Calculated properties

Crystal  System  Method  Remark  Pressure coefficient of the transition level's height above the valence band (0/-1) [meV/GPa]  Pressure coefficient of the transition level's depth below the conduction band (0/-1) [meV/GPa]
rhombohedral LaAlO₃  Ni substitutional on Al, in its lowest form at each charge  hybrid DFT (HSE06)  rough, as the host's stress is far from linear; not checked against measurements  33  -42